Calculated properties

With binary-encounter-Bethe (BEB) theory on Hartree-Fock orbitals with an ωB97M-V threshold, we obtain for gaseous Ti(vinyl)(NMe2)3 (name: tris(dimethylamido)(vinyl)titanium) (remark: not checked against measurements) a total electron-impact ionization cross section at 8 eV of 0.0206 Å², a total electron-impact ionization cross section at 10 eV of 0.628 Å², a total electron-impact ionization cross section at 12 eV of 2.00 Å², a total electron-impact ionization cross section at 15 eV of 4.66 Å², a total electron-impact ionization cross section at 20 eV of 11.1 Å² and a total electron-impact ionization cross section at 30 eV of 21.1 Å². Calculations on a Zn atom (bonded to 4 O; 2.51 Å from the defect) at interstitial H (charge +1; as a hydroxyl; nearest metals Zn at 2.5 Å, Zn at 2.5 Å, In at 2.7 Å, In at 2.7 Å and In at 2.7 Å) in a-In–Ga–Zn–O with cation ratio In:Ga:Zn = 1:1:2 with HSE06 on r2SCAN geometries (remark: such values missed their lab check; a learned potential made the glass; includes a lasting rearrangement of the glass) yield a quadrupole coupling C_Q of ⁶⁷Zn of -32.4 MHz. Calculations on an O vacancy with 2 N in place of 2 O beside it near the interface of amorphous Al2O3 on bixbyite In2O3(001) (in bixbyite In2O3, 0.0 Å from interface 1) with TASK (remark: one site in one model; a metastable level in HSE06; involves a charge at which two N have bonded as N2 or its anion; includes a wider rearrangement of the stack; the same calculation in HSE06 missed its lab check) yield a transition level above valence band of bixbyite In2O3 (+6/+5) of 0.74 eV and a transition level above valence band of bixbyite In2O3 (+5/+4) of 0.17 eV. Calculations on the reaction AlH* + 2 F* → Al vacancy + AlHF2(g) at a top Al atom (originally bonded to 6 F) on (01-12) surface of α-AlF3 at its hexacoordinate site (lateral cell area of 1.92 nm²) with ωB97M-V//r2SCAN+rVV10 (remark: not checked against measurements) yield a desorption energy of the etch product of 5.18 eV. Calculations on the fluorine–aluminum complex (F_{O}–Al_{Hf}) in polar orthorhombic hafnium oxide (Pca2_1) (charge -1, spin 1/2, on the O site with 3 Hf at a mean 2.10 Å, about C1 symmetry, nucleus: O with 4 Hf at 2.10 to 2.27 Å, 2.27 Å from the atom with the most spin) with DD-PBE0 on HSE06 geometries (remark: this charge is never the stable one; the electron may be partly the host's own) yield an isotropic ¹⁷O hyperfine coupling a of -14.3 MHz, an axial ¹⁷O hyperfine coupling b (A∥ = a + 2b) of -6.81 MHz, a quadrupole coupling eQVzz/h of ¹⁷O of 1.10 MHz and a net spin on the atom (in its Voronoi cell) of 0.093 electrons. Calculations on RuCl2(CO)3 adsorbed on Al-terminated RuAl(100) precovered with 14.9 Al per nm² (1.07 nm² cell) with r2SCAN+rVV10//rev-vdW-DF2 (remark: the same calculation in rev-vdW-DF2 missed its lab check on clean surfaces; it may split as it lands; an adsorbed state may be short-lived; the layer is metastable) yield a change in adsorption energy from the clean surface (positive if weaker) of -0.46 eV. Calculations on Ca_{i} diffusion in zinc-blende gallium arsenide (path: the lowest for long-range travel, charge +2) with r2SCAN (remark: this method missed its lab check) yield a lowest principal value of the saddle's elastic dipole less the ground state's orientation average (positive if it expands the crystal) of -6.1 eV, a middle principal value of the saddle's elastic dipole less the ground state's orientation average (positive if it expands the crystal) of 8.0 eV and a highest principal value of the saddle's elastic dipole less the ground state's orientation average (positive if it expands the crystal) of 8.0 eV. With rev-vdW-DF2//r2SCAN+rVV10, we obtain for the previously adsorbate-free (110) face of rutile-structure SnO2 loaded with 2.3 HBr per square nanometer (lateral cell area of 1.29 nm²) (remark: sensitive to the slab's thickness) a shift of the vacuum level from the unmodified surface (against the potential deep in the slab) of -0.11 eV. Calculations on CCHCHC(O)CCHCHC/Pt(111) with rev-vdW-DF2 (remark: this method missed its lab check) yield a formation energy (against CH4(g), H2O(g) and H2(g)) of 9.59 eV. With LAK on r2SCAN geometries, we obtain for carbon-doped GaAlAs2 (P-4m2) containing 6.8×10²⁰ cm⁻³ of substitutional C_Al (6.25% of that sublattice) (ordered alloy, periodically repeated neutral dopants, lattice constants fixed at the undoped r2SCAN values, no SOC) (remark: not checked against measurements) a magnetic moment per dopant of 0.96 μB, a magnetic moment on C of 0.13 μB and a magnetic moment on C's neighbors of 0.21 μB. With HSE06 + transition-state theory with a kT/h prefactor, we obtain for a regular O atom near the interface of Al2O3 on cation-terminated In0.5Ga0.5As(001) (0.6 Å into the amorphous Al2O3 from interface 1, the upper cation-terminated (001) face of In0.5Ga0.5As against Al2O3, total charge +1, reaction: H in a bond of the channel → H on the interface's O) (remark: one path at one site in one model; the bonds that change differ from those named; not checked against measurements) a log10 of the zero-point-corrected reverse rate per second (at 125 °C) of 1.1 and a log10 of the zero-point-corrected reverse rate per second (at 400 °C) of 6.2. Calculations on Ga on Al's site next to Hf on Al's site in wurtzite AlN (P63mc) (charge -1) with r2SCAN (remark: such values missed their lab check, which had only other elements) yield an initial-state Al 2p binding-energy shift from the perfect crystal (mean over 2 atoms 2.7 Å from the defect's centre) of -0.42 eV, an initial-state Al 2p binding-energy shift from the perfect crystal (mean over 2 atoms 2.9 Å from the defect's centre) of -0.70 eV, an initial-state Al 2p binding-energy shift from the perfect crystal (mean over 2 atoms 3.4 Å from the defect's centre) of -0.35 eV, an initial-state Al 2p binding-energy shift from the perfect crystal (one atom 3.7 Å from the defect's centre) of -0.59 eV and an initial-state Al 2p binding-energy shift from the perfect crystal (one atom 3.9 Å from the defect's centre) of -0.59 eV. Calculations on the etch step *GaBr + HBr(g) → *GaBr-Br + H (on 1 Sb), where Br is shared with Ga (HBr splitting its H-Br bond; once the site has reacted with 1 HBr) on clean GaSb(110) surface (periodic slab with a lateral area of 1.58 nm²) with r2SCAN+rVV10 (remark: the molecule first splits at other atoms; the saddle covers only a later part of the step; charges from the smooth valence density) yield a Bader charge of the reacting Ga atom at the transition state of 0.77 e, a Bader charge of the reacting Sb atom at the transition state of 0.08 e, a Bader charge of the reacting Br atom at the transition state of -0.60 e and a Bader charge of the reacting H atom at the transition state of -0.24 e. Calculations on a threefold-coordinated C atom with one dangling bond and three Si neighbours, near the interface between SiO2 and the polar (0001) and (000-1) faces of 4H-SiC (model no. 3) (0.7 Å into the 4H-SiC from interface 2, the C face, (000-1), of 4H-SiC against SiO2, total charge 0, reaction: C• + H2 → C-H + H) with HSE06 (remark: one path at one site in one model; this method missed its lab check) yield a forward barrier of 0.28 eV, a reverse barrier of 0.23 eV and a reaction energy (final less initial state) of 0.05 eV. With CCSD(T)//ωB97X-D3(BJ), we obtain for the gas-phase DEA reaction TiF4(PH3) + e⁻ → TiF3(PH3) + F⁻ (remark: not checked against measurements; some of this molecule's thresholds have a large triples correction) a thermochemical threshold energy at 0 K of 2.21 eV. Calculations on the gas-phase dissociative electron attachment e⁻ + NiCl2(NCMe) → NiCl(NCMe)⁻ (rearranged) + Cl (NCMe: acetonitrile) with PBE0-D3(BJ)//ωB97X-D3(BJ) (remark: not checked against measurements; the double hybrid and the other functionals disagree) yield a thermochemical threshold energy at 0 K of 1.83 eV.